Ga3AlN2Sb2 (space group Pm); r2SCAN+D3(BJ) (remark: doubtful: it includes the strain energy of another functional's geometry); enthalpy of formation: -0.19 eV per atom
Zr6NiGe2 (space group P-62m, no. 189); SevenNet-l3i5 (machine-learned potential); enthalpy of formation: -0.61 eV per atom